{"formula": "rutile TiO2", "sg": "P4_2/mnm, no. 136", "case": "complex of Mg incorporated on the Ti sublattice and Al incorporated on the Ti sublattice (Mg_{Ti}–Al_{Ti}), charge 0, spin 1/2, about C1 symmetry, nucleus: Ti with 6 O at 1.80 to 2.11 Å, 3.93 Å from the atom with the most spin", "xc": "PBEsol on HSE06 geometries", "remark": "a lower, rearranged state exists", "isotropic part of the ⁴⁷Ti hyperfine tensor [MHz]": -1.03, "dipolar hyperfine constant T for ⁴⁷Ti (A∥ = a_iso + 2T) [MHz]": -0.37, "Voronoi atomic spin population ρ [electrons]": 0.000}
{"formula": "beta-Ga2O3", "sg": "C2/m", "case": "Ti on Ga's site next to interstitial O, charge 0, spin 1/2, on the Ga site with 6 O at a mean 2.00 Å, about C1 symmetry, nucleus: Ti with 7 O at 1.92 to 2.22 Å, part of the defect, 1.93 Å from the atom with the most spin", "xc": "HSE", "remark": "transition-metal guests' couplings missed their lab check; this charge is never the stable one", "isotropic part of the ⁴⁷Ti hyperfine tensor [MHz]": 5.80, "dipolar hyperfine constant T for ⁴⁷Ti (A∥ = a_iso + 2T) [MHz]": -0.25}
{"formula": "ordered Hf0.5Zr0.5O2", "sg": "Pc, no. 7", "case": "complex of Ti incorporated on the Hf sublattice and Sr incorporated on the Hf sublattice (Ti_{Hf}–Sr_{Hf}), polar orthorhombic phase, Hf and Zr in alternate (001) planes, charge -1, spin 1/2, about C1 symmetry, nucleus: Ti with 6 O at 1.77 to 2.22 Å, part of the defect, 3.87 Å from the atom with the most spin", "xc": "r²SCAN on HSE06 geometries", "remark": "transition-metal guests' couplings missed their lab check; this charge is never the stable one; in a test radical the isotropic part was over 25% off the all-electron value", "isotropic part of the ⁴⁷Ti hyperfine tensor [MHz]": 0.03, "dipolar hyperfine constant T for ⁴⁷Ti (A∥ = a_iso + 2T) [MHz]": -0.05}
{"formula": "monoclinic ZrO2", "sg": "P21/c", "case": "Ti on Zr's site next to a vacancy of O, charge +1, spin 1/2, on the O site with 3 Zr at a mean 2.09 Å, about C1 symmetry, nucleus: Ti with 6 O at 1.95 to 2.33 Å, part of the defect and with the most spin", "xc": "r²SCAN on HSE06 geometries", "remark": "transition-metal guests' couplings missed their lab check; much of the isotropic part may be the PAW potential's error; the orbital term is left out, and may be large; in a test radical the isotropic part was over 25% off the all-electron value", "isotropic part of the ⁴⁷Ti hyperfine tensor [MHz]": -0.67}
{"formula": "wurtzite AlN", "case": "Ti incorporated on the Al sublattice (Ti_{Al}), charge 0, spin 1/2, about Cs symmetry, nucleus: Ti with 4 N at 1.96 to 2.06 Å, part of the defect and with the most spin", "xc": "PBEsol on HSE06 geometries", "remark": "transition-metal guests' couplings missed their lab check; much of the isotropic part may be the PAW potential's error; the orbital term is left out, and may be large", "isotropic part of the ⁴⁷Ti hyperfine tensor [MHz]": 26.6}
{"formula": "tetragonal SrTiO3", "sg": "I4/mcm", "case": "Co on Ti's site, charge 0, spin 1/2, about C1 symmetry, nucleus: Ti with 6 O at 1.89 to 2.04 Å, 3.89 Å from the atom with the most spin", "xc": "HSE", "remark": "hardly checked against measurements for such a metal; some of the distortion may be the host's own", "isotropic part of the ⁴⁷Ti hyperfine tensor [MHz]": 1.54, "dipolar hyperfine constant T for ⁴⁷Ti (A∥ = a_iso + 2T) [MHz]": 0.37}
{"formula": "hafnon (HfSiO4)", "case": "complex of an O vacancy and Ti incorporated on the Hf sublattice (V_{O}–Ti_{Hf}), charge -1, spin 1/2, about Cs symmetry, nucleus: Ti with 7 O at 2.11 to 2.27 Å, part of the defect and with the most spin", "xc": "r²SCAN on HSE06 geometries", "remark": "transition-metal guests' couplings missed their lab check; much of the isotropic part may be the PAW potential's error; the orbital term is left out, and may be large; in a test radical the isotropic part was over 25% off the all-electron value", "isotropic part of the ⁴⁷Ti hyperfine tensor [MHz]": 25.9}
{"formula": "monoclinic HfO2", "case": "complex of Ti incorporated on the Hf sublattice and F incorporated on the O sublattice (Ti_{Hf}–F_{O}), charge 0, spin 1/2, on the O site with 3 Hf at a mean 2.08 Å, about C1 symmetry, nucleus: Ti with 6 O at 2.00 to 2.32 Å and 1 F at 2.21 Å, part of the defect and with the most spin", "xc": "DD-PBE0 on HSE06 geometries", "remark": "transition-metal guests' couplings missed their lab check; much of the isotropic part may be the PAW potential's error; the orbital term is left out, and may be large", "isotropic part of the ⁴⁷Ti hyperfine tensor [MHz]": 46.0}